LiFeF4 (lithium iron fluoride) (Cmmm, orthorhombic); PBE0; calculated band gap: 5.59 eV
Sr2Fe5O10 (P1); DFT (r2SCAN); calculated band gap: 0.00 eV
Ce-Tl compound Ce3Tl5 (Cmcm, orthorhombic); DFT (r2SCAN); calculated band gap: 0.00 eV
Mn2FeIr5B2 (P4/mbm); DFT (r2SCAN); calculated band gap: 0.00 eV
Tl3NbSe4 (I-43m); hybrid DFT (HSE06); calculated band gap: 2.61 eV
TiVF6 (Fm-3m); DFT (r2SCAN); calculated band gap: 0.51 eV
Lu-Pt-Pb compound Lu2Pt2Pb (P42/mnm, tetragonal); DFT (r2SCAN); calculated band gap: 0.00 eV
Ag3BiCl6 (silver bismuth chloride) (R-3, rhombohedral); DD-RSH-CAM with spin-orbit coupling; calculated band gap: 3.87 eV